Task: estimate the PBEsol result for a (10-10)-oriented Hf₃RhCo₂Al₃ surface (P-62m, No. 189) (5.9 Å film) (remark: doubtful).
Answer: density of states within about 0.2 eV of the Fermi level 0.989 states/eV per atom

Q: What does HSE06 give for neutral V_Pd in Sr₂PdAg (P2₁/m, No. 11) (32-atom cell)?
A: The density of states within about 0.4 eV of the Fermi level is 0.432 states/eV per atom.

Task: estimate the r²SCAN result for neutral V_Pd (site 1 of 3) in Ca₂Pd₄ZnSb₃ (P-4m2, No. 115) (30-atom cell, from the pure elements).
Answer: defect formation energy 1.09 eV

Task: estimate the WC result for YNi₂SiP (I4mm, No. 107).
Answer: calculated band gap 0.00 eV